Calculated properties

With r2SCAN+rVV10 and r2SCAN, we obtain for monoclinic silicon arsenide (C2/m, #12) a mean longitudinal polar phonon of 39 meV.

Calculations on Ba5Ti2N6 (P-1, #2) with r2SCAN+SOC yield a undoped conductivity over relaxation time (best conducting, 900 K) of 0.00016 ×10¹⁸ per Ω m s, a undoped conductivity over relaxation time (second, 900 K) of 0.00014 ×10¹⁸ per Ω m s and a undoped conductivity over relaxation time (third, 900 K) of 6.1e-05 ×10¹⁸ per Ω m s.